[HSE06 hybrid DFT] CaBaGe (Pnma) (remark: doubtful: it includes the strain energy of another functional's geometry): ΔHf = -0.65 eV per atom
[GGA-PBEsol] SrAl (P63/mmc): ΔHf = -0.17 eV per atom
[r2SCAN+SOC] W2C (P-31m) (remark: doubtful: it includes the strain energy of another functional's geometry): ΔHf = -0.01 eV per atom; vs observed: W2C (P-3m1): formation enthalpy = -26.4 kJ/mol (298 K)
[WC] Mo4Rh5Zn (P4/mmm) (remark: doubtful: it includes the strain energy of another functional's geometry): ΔHf = -0.26 eV per atom